First-principles data

At the PBEsol ΔSCF on r2SCAN geometries level, a vacancy on the nitrogen sublattice adjacent to yttrium on the aluminum site in aluminum nitride (charge +1, atom: Y with 4 N at 2.15 to 2.85 Å, part of the defect) (remark: such values missed their lab check, which had only other elements) shows a core-level Y 3d binding-energy shift (relative to Y on Al's site at charge 0) of 0.86 eV. According to r2SCAN ΔSCF, a vacancy on the fluorine sublattice adjacent to yttrium on the calcium site in cubic calcium fluoride (charge 0, atom: Y with 7 F at 2.29 to 2.50 Å, part of the defect) (remark: such values missed their lab check, which had only other elements; less sure, as charge may have moved towards the hole) has a core-level Y 3d binding-energy shift (relative to Y on Ca's site at charge +1) of -2.49 eV and a final-state (screening) part of the Y 3d shift (relative to Y on Ca's site at charge +1) of -1.24 eV. According to r2SCAN ΔSCF, Y on La's site next to Y on La's site in hexagonal La2O3 (space group P-3m1) (charge 0, atom: Y with 7 O at 2.24 to 2.74 Å, part of the defect) (remark: such values missed their lab check, which had only other elements) has a core-level Y 3d binding-energy shift (relative to Y on La's site at charge 0) of -0.03 eV, an initial-state part of the Y 3d shift (relative to Y on La's site at charge 0) of -0.05 eV and a final-state (screening) part of the Y 3d shift (relative to Y on La's site at charge 0) of 0.02 eV. At the HSE06 ΔSCF on r2SCAN geometries level, Y on Al's site next to Y on Al's site in α-Al2O3 (space group R-3c) (charge 0, atom: Y with 7 O at 2.06 to 3.04 Å, part of the defect) (remark: such values missed their lab check, which had only other elements) shows a core-level Y 3d binding-energy shift (relative to Y on Al's site at charge 0) of -0.03 eV.